Computed values

Q: What does r2SCAN+rVV10 give for Rb2CeThS4 (space group #10)?
A: The n(Th 5f) per atom summed over filled states is 0.5, the barycentre of the filled part of the Th 5f band referenced to the Fermi energy is -3.71 eV, the n(S 3p) per atom summed over filled states is 4.8 and the barycentre of the filled part of the S 3p band referenced to the Fermi energy is -4.24 eV.

Q: What does r2SCAN+U give for Li4Cr3Sn5O16 (space group Cm)?
A: The n(Cr 3d) per atom summed over filled states is 4.1, the barycentre of the filled part of the Cr 3d band referenced to the Fermi energy is -4.59 eV, the n(Sn 5s) per atom summed over filled states is 0.7, the barycentre of the filled part of the Sn 5s band referenced to the Fermi energy is -9.62 eV, the n(Sn 5p) per atom summed over filled states is 0.9 and the barycentre of the filled part of the Sn 5p band referenced to the Fermi energy is -7.45 eV.

Q: What does r2SCAN meta-GGA give for ZrPdCuSi2 (space group #119)?
A: The n(Zr 4d) per atom summed over filled states is 3.2, the barycentre of the filled part of the Zr 4d band referenced to the Fermi energy is -2.54 eV, the n(Pd 4d) per atom summed over filled states is 9.3, the barycentre of the filled part of the Pd 4d band referenced to the Fermi energy is -4.53 eV, the n(Cu 3d) per atom summed over filled states is 9.7 and the barycentre of the filled part of the Cu 3d band referenced to the Fermi energy is -3.79 eV.

Q: What does r2SCAN meta-GGA give for YPd15In4 (space group #123)?
A: The n(In 5p) per atom summed over filled states is 1.9 and the barycentre of the filled part of the In 5p band referenced to the Fermi energy is -3.61 eV.

Task: estimate the r2SCAN+rVV10 result for Mg2ZrN2 (space group P-3m1).
Answer: n(Zr 4d) per atom summed over filled states 2.3, barycentre of the filled part of the Zr 4d band referenced to the Fermi energy -4.93 eV, n(N 2p) per atom summed over filled states 4.5 and barycentre of the filled part of the N 2p band referenced to the Fermi energy -4.58 eV

Task: estimate the r2SCAN+rVV10 result for Na6MgBr6Cl2 (space group #225).
Answer: n(Br 4p) per atom summed over filled states 5.7, bromine 4p band centre (filled states only, valence band top at zero) -0.92 eV, n(Cl 3p) per atom summed over filled states 5.8 and chlorine 3p band centre (filled states only, valence band top at zero) -1.03 eV

Task: estimate the r2SCAN+U result for Ba2Ac2Fe4O11 (space group #65).
Answer: n(Ba 5p) per atom summed over filled states 5.9, barium 5p band centre (filled states only, valence band top at zero) -11.09 eV, n(Fe 3d) per atom summed over filled states 5.7, iron 3d band centre (filled states only, valence band top at zero) -5.42 eV, n(Ac 6d) per atom summed over filled states 1.1 and actinium 6d band centre (filled states only, valence band top at zero) -2.79 eV

Task: estimate the r2SCAN+rVV10 result for Nb2VTe4Se2 (space group #156).
Answer: n(Nb 4d) per atom summed over filled states 4.3, barycentre of the filled part of the Nb 4d band referenced to the Fermi energy -2.26 eV, n(V 3d) per atom summed over filled states 3.7, barycentre of the filled part of the V 3d band referenced to the Fermi energy -1.92 eV, n(Te 5s) per atom summed over filled states 1.8 and barycentre of the filled part of the Te 5s band referenced to the Fermi energy -11.07 eV

Q: What does r2SCAN meta-GGA give for CaGa2SnO6 (space group #148)?
A: The n(Sn 5p) per atom summed over filled states is 0.9, the tin 5p band centre (filled states only, valence band top at zero) is -3.09 eV, the n(O 2p) per atom summed over filled states is 5.0 and the oxygen 2p band centre (filled states only, valence band top at zero) is -1.71 eV.

Q: What does r2SCAN meta-GGA give for Ba2LaPtO6 (space group #225)?
A: The n(Ba 5p) per atom summed over filled states is 5.9, the barycentre of the filled part of the Ba 5p band referenced to the Fermi energy is -11.77 eV, the n(La 5d) per atom summed over filled states is 1.4, the barycentre of the filled part of the La 5d band referenced to the Fermi energy is -3.08 eV, the n(La 4f) per atom summed over filled states is 0.3 and the barycentre of the filled part of the La 4f band referenced to the Fermi energy is -2.05 eV.

Q: What does r2SCAN meta-GGA give for Ba2SnIr3O12 (space group C2)?
A: The n(Ir 5d) per atom summed over filled states is 6.2, the iridium 5d band centre (filled states only, valence band top at zero) is -4.58 eV, the n(O 2p) per atom summed over filled states is 4.9 and the oxygen 2p band centre (filled states only, valence band top at zero) is -3.57 eV.

Task: estimate the r2SCAN+rVV10 result for SrZn3Sb3 (space group #148).
Answer: n(Zn 3d) per atom summed over filled states 10, barycentre of the filled part of the Zn 3d band referenced to the Fermi energy -7.13 eV, n(Sb 5s) per atom summed over filled states 1.8, barycentre of the filled part of the Sb 5s band referenced to the Fermi energy -8.98 eV, n(Sb 5p) per atom summed over filled states 4.5 and barycentre of the filled part of the Sb 5p band referenced to the Fermi energy -2.11 eV